According to PBE0-D3(BJ), gaseous InF3(py) (py: pyridine) has a shortest In-F distance (centre to ligand) of 1.947 Å, a longest In-F distance (centre to ligand) of 1.957 Å, a In-N distance (centre to ligand) of 2.232 Å, an intrinsic atomic orbital charge on the central In of 1.59 e and a Bader charge on the central In of 2.05 e.